amorphous InGaZnO_x (In/Ga/Zn molar ratio 5/1/3), 13 O atoms (those within 4 Å of the defect) at an O vacancy holding one H (charge +1; as H on metal; the missing O was bonded to 2 In, 1 Ga and 1 Zn; nearest metals In at 2.0 Å, In at 2.2 Å, Zn at 2.5 Å, Ga at 2.8 Å and Zn at 3.6 Å) | r2SCAN (remark: not checked against measurements; a learned potential made the glass; the structure isn't a minimum in HSE06; without the cell's charged background, about 0.2 eV higher per unit of positive charge) | average O 1s XPS binding-energy shift (initial-state approximation, referenced to the same atoms without the defect) 0.11 eV
cyclo[C(CHCH2)CHCHCHCH]* + O* → cyclo[C(CHCH)CHCHCHCH]* + OH* on Ni(111) | rev-vdW-DF2 (remark: not checked against measurements) | energy change of the surface reaction, each species adsorbed on its own 0.21 eV
amorphous In-Ga-Zn oxide (In:Ga:Zn = 1:3:2), O atom (bonded to 1 In, 1 Ga and 1 Zn; 3.24 Å from the defect) at an O vacancy holding one H (charge -1; as H on metal; the missing O was bonded to 1 In and 2 Ga; nearest metals Ga at 1.5 Å, Ga at 1.7 Å, In at 2.7 Å, Zn at 3.1 Å and In at 3.5 Å) | r2SCAN (remark: such values missed their lab check; a learned potential made the glass; metals trap two of the electrons, and in HSE06 such forms are almost never as stable as charge +1) | ¹⁷O NMR quadrupolar coupling parameter C_Q 4.70 MHz | electric-field-gradient (EFG) asymmetry η 0.64
GaN (gallium(III) nitride) (P63mc), Mg_Ga at the (0001) extrinsic stacking fault, defect charge of -1 | PBEsol on r2SCAN geometries (remark: not checked against measurements) | dopant segregation energy at the site closest to the fault plane, taken from the side of the polar fault with the lower dopant energy, negative values meaning segregation is favored 0.240 eV | dopant segregation energy at the most favorable site near the fault, taken from the side of the polar fault with the lower dopant energy, negative values meaning segregation is favored 0.062 eV
disordered RuO2 layer on Ru(0001), with 3.8 OH per nm² (a model of ruthenium's native oxide), reaction O-H* + Hf(NMe2)4 → O-Hf(NMe2)3* + HNMe2 (Hf(NMe2)4 = tetrakis(dimethylamido)hafnium) at a full inhibitor layer of (dimethylamino)trimethylsilane (bound by SiMe3(NMe2) + H* → SiC3H9* + C2H7N; 2.5 per nm²), surface cell area 1.57 nm² | rev-vdW-DF2//r2SCAN+rVV10 (remark: not checked against measurements; a surface atom is drawn up, over an unknown barrier; its electronic state is in doubt; one patch of a glass that a learned potential made; the separated products may be too high) | energy of the separated products relative to the separated reactants 0.08 eV
amorphous oxide of In and Zn in the atomic ratio 5:1, O atom (neighbours In at 2.12 Å (which has 6 O), In at 2.15 Å (5 O), In at 2.16 Å (6 O), In at 2.22 Å (6 O)), melt-quench model no. 1, without defects | HSE06 ΔSCF on r2SCAN geometries (remark: not checked against measurements; a learned potential made the glass) | core-electron binding energy shift ΔCEBE of O 1s from the O mean in the defect-free film 0.26 eV
the gas-phase reaction MoHCp(CO)3 → MoH(CO)3 + Cp | a collision-limit estimate on CCSD(T)//PBE0-D3(BJ) with Lindemann falloff (remark: not checked against measurements) | log k upper limit (base 10, k in s⁻¹) at 300 °C and 100 Pa N2 -26.2
ZrO2:(Y,Nb) in the polar Pca2₁ phase, on 6.25% and 6.25% of cation sites respectively, (001) thin film under -2% biaxial strain, one quasirandom Zr28Y2Nb2O64 supercell | r2SCAN+rVV10 | mass density 6.172 g/cm³ | effective polar phonon wavenumber 318 cm-1
reaction CoCp(CO)2(g) + 6 SiH2Cl2(g) → CoSi2(s) + 4 SiHCl3(g) + 5/2 C2H2(g) + 2 CO(g) + 4 H2(g) | rev-vdW-DF2 (remark: this method missed its lab check, putting depositions too far uphill) | electronic contribution to the reaction energy 5.08 eV | reaction Gibbs energy at 200 °C with all gaseous species at partial pressures of 1 bar 1.31 eV | reaction Gibbs energy at 300 °C with all gaseous species at partial pressures of 1 bar 0.62 eV | reaction Gibbs energy at 400 °C with all gaseous species at partial pressures of 1 bar -0.08 eV
amorphous SiO2 surface with 4.1 OH groups per nm², band of the Si-O stretch of OH bonded to Hf and Si (one mode per cell) at the reacting site before the step O-H* + O-HfCl3* → (O)2HfCl2* + HCl (earlier: HfCl4 binds at O-H and loses Cl as HCl), 1.5 nm² surface cell | PBEsol (remark: not checked against measurements; one small patch, and a learned potential made the glass) | surface-normal component of the infrared intensity per cell 16 km/mol
Al3Sc (scandium trialuminide) (Pm-3m), substrate-free layer, 1.89 nm thick, parallel to the (111) plane, 8 atomic layers thick, top surface covered by an ordered fluorine overlayer at 3.5 atoms nm⁻², T = 300 K, current ∥ [10-1] | r2SCAN (remark: not checked against measurements) | width-normalised Sharvin conductance GSh/W 8.06 G₀/nm | ballistic conductance per unit area 0.331 ×10¹⁵ S/m² | ratio of ballistic conductance per cross-sectional area to that of the bulk 0.579 | fraction of bulk conductivity at the same constant scattering time 0.300 | ballistic conductance normalized to the clean-film value in the same crystallographic direction 0.859
splitting of adsorbed TaNBr4 into adsorbed TaNBr3 and one bromine adatom on the nitrogen-terminated (10-11) plane of epsilon-phase TaN | harmonic transition-state theory on optB88-vdW//rev-vdW-DF2 (remark: the same calculation in rev-vdW-DF2 missed its lab check on barriers) | base-10 logarithm of the forward reaction rate constant in s⁻¹ at 200 °C 10.6 | base-10 logarithm of the forward reaction rate constant in s⁻¹ at 300 °C 10.9 | base-10 logarithm of the forward reaction rate constant in s⁻¹ at 400 °C 11.1 | common logarithm of the rate constant of the back reaction in s⁻¹ per site, at 300 °C and unit coverages -0.9
the aqueous reaction Si(OH)3(CH3) + S(O)2(OH)(OOH) → Si(OH)3(OCH3) + H2SO4, undissociated molecules at 1 mol/L in pure water, no explicit solvent | PBE0-D3(BJ)/SMD//B3LYP-D4 (remark: checked against only a few measurements) | Gibbs free energy of reaction at 25 °C -342.1 kJ mol⁻¹
amorphous InGaZnO_x (In/Ga/Zn molar ratio 2/1/1), O atom (bonded to 1 Ga and 2 Zn; 3.41 Å from the defect) at an O vacancy (charge 0; the missing O was bonded to 1 In and 2 Ga; nearest metals In at 1.5 Å, Ga at 1.7 Å, Ga at 2.8 Å, Zn at 3.2 Å and Zn at 3.3 Å) | r2SCAN (remark: such values missed their lab check; a learned potential made the glass) | ¹⁷O NMR quadrupolar coupling parameter C_Q 4.75 MHz | electric-field-gradient (EFG) asymmetry η 0.55
m-HfO2 (-111) slab in vacuum (P21/c, 5 cation layers), double-sided H2O adsorption, 3 per side per 44 Å² cell | PBEsol on r2SCAN+rVV10 geometries (remark: the same calculation in r2SCAN+rVV10 missed its lab check) | E_surf (mean of both faces, relative to the crystal and free H2O at 0 K) -0.20 J m-2 | binding energy per adsorbed H2O relative to the pristine film (negative for favorable binding) -1.251 eV
ZrCp(NMe2)3 adsorbed on bare NiSi(010), in the setting Pnma, whose b is the shortest axis, molecular adsorbate, areal density 0.44 nm⁻² | r2SCAN+rVV10 (remark: the thin slab distorts; the surface is metastable, as it has a lower form) | shortest Zr_ads–Ni_surf bond distance 3.38 Å | shortest N_ads–Ni_surf bond distance 2.08 Å | shortest N_ads–Si_surf bond distance 1.91 Å | largest change in d(Zr–N) from the free to the adsorbed molecule 0.237 Å | largest change in d(Zr–C) from the free to the adsorbed molecule 0.047 Å | largest change in d(C–N) from the free to the adsorbed molecule 0.032 Å
dissociation of Al(N(CH3)2)F* into Al(N(CH3)2)* and F* on Al/Rh-terminated RhAl(110) | harmonic transition-state theory on r2SCAN+rVV10//rev-vdW-DF2 (remark: the same calculation in rev-vdW-DF2 missed its lab check on barriers) | base-10 logarithm of the forward reaction rate constant in s⁻¹ at 200 °C 0.8 | base-10 logarithm of the forward reaction rate constant in s⁻¹ at 300 °C 3.1 | base-10 logarithm of the forward reaction rate constant in s⁻¹ at 400 °C 4.7 | common logarithm of the rate constant of the back reaction in s⁻¹ per site, at 300 °C and unit coverages 10.5
CHBrI + H⁻ channel of DEA to gaseous CH2BrI | CCSD(T)//ωB97X-D3(BJ) (remark: not checked against measurements) | thermodynamic energy threshold E_thr at 0 K 3.38 eV
Si–O bond-breaking reaction of the SiO2 model cluster SiF3-OSiH3 with HO2⁻ (O–O bond retained) in water, 1 M etchant, 3 more waters treated explicitly, associative channel | ωB97M-V/SMD//B3LYP-D4 (remark: this method missed its lab check) | ΔG‡ at 25 °C (maximum rise in G from the reactants or any prior on- or off-path minimum) 61.5 kJ mol⁻¹ | per-bond log10 TST rate (rate in s⁻¹) for 1 M etchant at T = 25 °C 2.0
an O vacancy near the interface of Al2O3 on Al0.25Ga0.75N(0001), 4.7 Å into the amorphous Al2O3 from interface 2, the N face, (000-1), of Al0.25Ga0.75N against Al2O3, at a site bonded to 3 Al | HSE06 (remark: one site in one model) | net spin magnetic moment in charge state +1 1 Bohr magnetons | shortest Al-Al distance across the vacancy in charge state +1 3.18 Å | Hirshfeld spin on the main spin-bearing atom, Al, q = +1 0.28 Bohr magnetons
calcium and tantalum co-doped AlN, hexagonal BN-like polymorph with planarity enforced, 33.3% and 16.7% of cation sites respectively, zero pressure, one Al24Ca16Ta8N48 SQS | HSE06 on r2SCAN+rVV10 geometries (remark: not checked against measurements) | energy above the wurtzite phase 78.4 meV per formula unit
H-covered Si(100)-(2×1) at 1 ML (one H per dimer atom), reaction Si-H* + Ru(EtCp)(dmpd) → Si-Ru(EtCp)* + Hdmpd (ligand exchange on a hydrogen-ended surface; dmpd = 2,4-dimethylpentadienyl), 1.18 nm² supercell | HSE06-D3(BJ)//r2SCAN+rVV10 with a ωB97M-V cluster correction (remark: not checked against measurements) | energy barrier measured from the adsorbed state 1.62 eV | transition state energy with respect to the isolated reactants 0.93 eV | reverse activation energy from the adsorbed products 1.62 eV | energetic span δE, max(Ej − Ei) with state j after state i, desorption included 1.73 eV
[RuO2F2(H2O)2](aq), octahedral, S = 1 | ωB97M-V/SMD//B3LYP-D4 with 12 explicit outer waters | total IAO charge of the explicit outer hydration shell 0.33 e
ZrF4 (β polymorph), (100) surface, reaction ZrI2* + F* + HI(g) → ZrI3* + HF(g) at a top Zr atom (originally bonded to 6 F), 1.54 nm² supercell | RPBE//r2SCAN+rVV10 (remark: not checked against measurements) | ligand-uptake reaction energy 1.65 eV